When Ag₂LiGe in Fm3̄m, cubic is calculated with r2SCAN, the wavelength at the reflectance minimum is 590 nm and the reflectivity at the dip wavelength is 25 %.
We ran r²SCAN+rVV10 shifted to the HSE06 gap on Tl3TbBi2S6 in C2/m (remark: 4f levels left out) and found that its calculated onset–gap separation (E_onset − E_gap) is 0.62 eV, its direct absorption onset at α = 10 μm⁻¹ is 2.55 eV, its α_dir(589 nm) is 0.53 per μm and its theoretical maximum power conversion efficiency of a 0.5 μm thick solar cell from direct absorption is 13.3 %.